Calculated properties

When PbTaNO2 (P4/mmm) is calculated with GGA-PBEsol (remark: doubtful), the electron band mass is 0.45 m_e.

When Sr$_2$SnGeP$_4$ (I$\bar{4}$) is calculated with HSE, the electron band mass is 0.48 m_e.

When MgZn$_3$SeTe$_3$ (P3m1) (in the unit cell of MgCd$_3$SeTe$_3$) is calculated with HSE, the electron band mass is 0.13 m_e.

We ran GLLB-SC on O3-NaCoO2 (R-3m) (+1% uniaxial strain along [1-100], other dimensions held) (remark: doubtful) and found that its electron band mass is 1.44 m_e.